wurtzite GaN in P63mc, B on Ga's site, charge +1, spin 1/2, about C3v symmetry, nucleus: Ga with 4 N at 1.95 Å, 2.96 Å from the atom with the most spin / PBEsol on HSE06 geometries (remark: the isotropic part lacks core polarization) / isotropic hf interaction constant a of ⁶⁹Ga: -10.1 MHz / b(⁶⁹Ga) (axial hf term, A∥ = a + 2b): 0.39 MHz